First-principles data

- Co4In3Ni3 in P3m1: r2SCAN near-Fermi-level density of states (DOS, window half-width ≈ 0.2 eV) 0.964 states/eV per atom, spin polarization ratio near the Fermi energy -68.92 %, largest single-site spin moment (m_max) 2.110 μB